La2H5 (I4_1/amd) (r2SCAN structure) was studied in LAK + Boltzmann transport with a constant relaxation time (remark: the same calculation in r2SCAN missed its lab check on Hall coefficients for a constant mean free path; the mean Hall coefficient's sign depends on the scattering that is assumed), where its low-field Hall coefficient R0 for H ∥ a at T = 295 K equals -0.981 ×10⁻¹⁰ m³/C, its ordinary weak-field Hall coefficient at 295 K with the field along the c axis (negative for electron-like carriers) equals 19.0 ×10⁻¹⁰ m³/C and its direction-averaged initial slope dρ_H/dB of the ordinary Hall resistivity at 295 K (negative if electron-like) equals 5.68 ×10⁻¹⁰ m³/C. TiPdGe (Pnma) (r2SCAN structure, axes b < a < c) was studied in LAK + Boltzmann transport with a constant mean free path (remark: the same calculation in r2SCAN missed its lab check; its Fermi surface is small, so slight doping could change this greatly), where its low-field Hall coefficient R0 for H ∥ a at T = 295 K equals -5.24 ×10⁻¹⁰ m³/C, its ordinary low-field Hall coefficient RH for B ∥ b at 295 K (negative for electrons) equals 107 ×10⁻¹⁰ m³/C, its ordinary weak-field Hall coefficient at 295 K with the field along the c axis (negative for electron-like carriers) equals 43.3 ×10⁻¹⁰ m³/C and its direction-averaged initial slope dρ_H/dB of the ordinary Hall resistivity at 295 K (negative if electron-like) equals 48.2 ×10⁻¹⁰ m³/C. Within HSE06 + Boltzmann transport with a constant relaxation time, Heusler LuAu2In (r2SCAN structure) (remark: the same calculation in r2SCAN missed its lab check on Hall coefficients for a constant mean free path; the mean Hall coefficient's sign depends on the scattering that is assumed) is found to have an ordinary Hall effect (OHE) coefficient at 295 K (weak field, negative for electrons) of -0.089 ×10⁻¹⁰ m³/C. Within RPBE + Boltzmann transport with electron-phonon scattering, Ba (Im-3m) (remark: the same calculation in r2SCAN missed its lab check on Hall coefficients for a constant mean free path; the structure isn't fully relaxed) is found to have an ordinary Hall effect (OHE) coefficient at 295 K (weak field, negative for electrons) of 17.9 ×10⁻¹⁰ m³/C and a phonon-limited Hall mobility μH at 295 K of 63 cm2/V·s. tetragonal Nb5Ge3 (r2SCAN structure) was studied in r²SCAN with spin–orbit coupling + Boltzmann transport with a constant mean free path (remark: the same calculation in r2SCAN missed its lab check), where its low-field Hall coefficient R0 for H ∥ a at T = 295 K equals -5.37 ×10⁻¹⁰ m³/C, its ordinary weak-field Hall coefficient at 295 K with the field along the c axis (negative for electron-like carriers) equals 0.058 ×10⁻¹⁰ m³/C and its direction-averaged initial slope dρ_H/dB of the ordinary Hall resistivity at 295 K (negative if electron-like) equals -3.56 ×10⁻¹⁰ m³/C. Within r²SCAN + Boltzmann transport with a constant relaxation time, LaGaBi2 (P6/mmm) (r2SCAN structure) (remark: this method missed its lab check on Hall coefficients for a constant mean free path; without dispersion, so weakly bound layers or chains may lie too far apart; a component's sign depends on the scattering that is assumed; so anisotropic that a polycrystal's value can lie far from the mean) is found to have a low-field Hall coefficient R0 for H ∥ a at T = 295 K of -6.05 ×10⁻¹⁰ m³/C, an ordinary weak-field Hall coefficient at 295 K with the field along the c axis (negative for electron-like carriers) of 21.6 ×10⁻¹⁰ m³/C and a direction-averaged initial slope dρ_H/dB of the ordinary Hall resistivity at 295 K (negative if electron-like) of 3.17 ×10⁻¹⁰ m³/C. η-TiNi3 (r2SCAN structure) was studied in HSE06 + Boltzmann transport with a constant relaxation time (remark: the same calculation in r2SCAN missed its lab check on Hall coefficients for a constant mean free path; a component's sign depends on the scattering that is assumed), where its low-field Hall coefficient R0 for H ∥ a at T = 295 K equals 12.6 ×10⁻¹⁰ m³/C, its ordinary weak-field Hall coefficient at 295 K with the field along the c axis (negative for electron-like carriers) equals 41.2 ×10⁻¹⁰ m³/C and its direction-averaged initial slope dρ_H/dB of the ordinary Hall resistivity at 295 K (negative if electron-like) equals 22.2 ×10⁻¹⁰ m³/C. Within r²SCAN + Boltzmann transport with a constant mean free path, Pt3O4 (Pm-3n) (r2SCAN structure) (remark: this method missed its lab check; the bands' parts of the mean Hall coefficient nearly cancel, so unequal scattering could change even its sign) is found to have an ordinary Hall effect (OHE) coefficient at 295 K (weak field, negative for electrons) of 1.00 ×10⁻¹⁰ m³/C. Within HSE06 + Boltzmann transport with a constant relaxation time, CaCu5 (P6/mmm) (r2SCAN structure) (remark: the same calculation in r2SCAN missed its lab check on Hall coefficients for a constant mean free path) is found to have a low-field Hall coefficient R0 for H ∥ a at T = 295 K of -0.585 ×10⁻¹⁰ m³/C, an ordinary weak-field Hall coefficient at 295 K with the field along the c axis (negative for electron-like carriers) of -2.51 ×10⁻¹⁰ m³/C and a direction-averaged initial slope dρ_H/dB of the ordinary Hall resistivity at 295 K (negative if electron-like) of -1.23 ×10⁻¹⁰ m³/C. Within r²SCAN + Boltzmann transport with a constant relaxation time, filled beta-Mn-type Mo3Ni2N (r2SCAN structure) (remark: this method missed its lab check on Hall coefficients for a constant mean free path; may not be converged) is found to have an ordinary Hall effect (OHE) coefficient at 295 K (weak field, negative for electrons) of 1.70 ×10⁻¹⁰ m³/C. Li2ZnGe (P6_3/mmc) (r2SCAN structure) was studied in PBEsol + Boltzmann transport with a constant mean free path (remark: the same calculation in r2SCAN missed its lab check; so anisotropic that a polycrystal's value can lie far from the mean), where its low-field Hall coefficient R0 for H ∥ a at T = 295 K equals -19.9 ×10⁻¹⁰ m³/C, its ordinary weak-field Hall coefficient at 295 K with the field along the c axis (negative for electron-like carriers) equals 21.0 ×10⁻¹⁰ m³/C and its direction-averaged initial slope dρ_H/dB of the ordinary Hall resistivity at 295 K (negative if electron-like) equals -6.30 ×10⁻¹⁰ m³/C. CaAg (Cmcm) (r2SCAN structure, axes a < c < b) was studied in HSE06 + Boltzmann transport with a constant relaxation time (remark: the same calculation in r2SCAN missed its lab check on Hall coefficients for a constant mean free path; a component's sign depends on the scattering that is assumed), where its low-field Hall coefficient R0 for H ∥ a at T = 295 K equals -0.636 ×10⁻¹⁰ m³/C, its ordinary low-field Hall coefficient RH for B ∥ b at 295 K (negative for electrons) equals -1.04 ×10⁻¹⁰ m³/C, its ordinary weak-field Hall coefficient at 295 K with the field along the c axis (negative for electron-like carriers) equals -1.21 ×10⁻¹⁰ m³/C and its direction-averaged initial slope dρ_H/dB of the ordinary Hall resistivity at 295 K (negative if electron-like) equals -0.962 ×10⁻¹⁰ m³/C. Within r²SCAN + Boltzmann transport with a constant mean free path, ZrPtGa (P-62m) (r2SCAN structure) (remark: this method missed its lab check; so anisotropic that a polycrystal's value can lie far from the mean; numerically unsure, as it hardly conducts in one direction) is found to have a low-field Hall coefficient R0 for H ∥ a at T = 295 K of 0.152 ×10⁻¹⁰ m³/C, an ordinary weak-field Hall coefficient at 295 K with the field along the c axis (negative for electron-like carriers) of -19.4 ×10⁻¹⁰ m³/C and a direction-averaged initial slope dρ_H/dB of the ordinary Hall resistivity at 295 K (negative if electron-like) of -6.37 ×10⁻¹⁰ m³/C. body-centered cubic Ta (r2SCAN structure) was studied in PBEsol + Boltzmann transport with a constant relaxation time (remark: the same calculation in r2SCAN missed its lab check on Hall coefficients for a constant mean free path), where its ordinary Hall effect (OHE) coefficient at 295 K (weak field, negative for electrons) equals 0.762 ×10⁻¹⁰ m³/C. Within PBEsol + Boltzmann transport with a constant mean free path, B2 RuGa (Pm-3m) (r2SCAN structure) (remark: the same calculation in r2SCAN missed its lab check) is found to have an ordinary Hall effect (OHE) coefficient at 295 K (weak field, negative for electrons) of 1.33 ×10⁻¹⁰ m³/C. Within HSE06 + Boltzmann transport with a constant mean free path, Zr5CuSn3 (P6_3/mcm) (r2SCAN structure) (remark: the same calculation in r2SCAN missed its lab check; a component's sign depends on the scattering that is assumed; may not be converged; so anisotropic that a polycrystal's value can lie far from the mean) is found to have a low-field Hall coefficient R0 for H ∥ a at T = 295 K of -0.560 ×10⁻¹⁰ m³/C, an ordinary weak-field Hall coefficient at 295 K with the field along the c axis (negative for electron-like carriers) of 11.0 ×10⁻¹⁰ m³/C and a direction-averaged initial slope dρ_H/dB of the ordinary Hall resistivity at 295 K (negative if electron-like) of 3.31 ×10⁻¹⁰ m³/C.